Calculated properties

PBEsol ΔSCF on r2SCAN+rVV10 geometries run on bare monoclinic-phase HfO2 (001) substrate, surface Hf atom (bonded to 6 O; 0.9 Å below the adsorbate-free surface's top heavy atom) beside reacted SiH3(NiPr2) (split into C6H16NSi (on Hf and O) and H (on Hf)), areal coverage of 0.95 per square nanometer (remark: its lab check passed, but had no case like this; the surface is metastable, as it has a lower form; its calibration, in a metal, may not carry over; other products may be lower; less sure for a transition metal in a compound) finished: E_B(Hf 4f7/2) (adsorbate-free surface E_vac = 0, calibrated to one experimental line) = 21.71 eV